We ran r²SCAN on LaYAl2O6 (R32) (+2.4% uniaxial strain along [11-20]) and found that its mean long-wavelength refractive index is 2.037.